DFT results

HSE06 gives Na on Al's site in wurtzite AlN [P63mc] (charge 0, spin 1, about Cs symmetry, nucleus: Na with 4 N at 2.15 to 2.21 Å, part of the defect, 2.21 Å from the atom with the most spin) (remark: the isotropic part lacks core polarization) an isotropic hyperfine constant A_iso of ²³Na of -6.70 MHz and a ²³Na axial hyperfine parameter b (with A∥ = a + 2b) of -6.37 MHz.